Ag$_2$MoO$_5$ in P$\bar{1}$ was studied in r2SCANh, where its magnetic moment per atom equals 0.00 μB/atom. Within r2SCAN+rVV10, Li$_2$Te·2H$_2$O in Cmmm is found to have a magnetic moment per atom of 0.00 μB/atom. Ti$_3$Pt$_7$Au$_4$ in Cmmm was studied in r2SCAN meta-GGA, where its magnetic moment per atom equals 0.00 μB/atom. GeTe in P2$_1$3 was studied in r2SCAN meta-GGA, where its magnetic moment per atom equals 0.00 μB/atom. InAlTiGeO$_6$ in C2 was studied in r2SCAN meta-GGA, where its magnetic moment per atom equals 0.00 μB/atom. Within r2SCAN meta-GGA, Fe$_2$PdAl$_2$B$_2$ in Cmmm is found to have a magnetic moment per atom of 0.00 μB/atom. Cu3PSe4 in P-43m was studied in r2SCAN+rVV10, where its magnetic moment per atom equals 0.00 μB/atom. Within r2SCAN meta-GGA, Fe$_3$Co$_2$As$_4$ in P4$_2$/m is found to have a magnetic moment per atom of 1.08 μB/atom.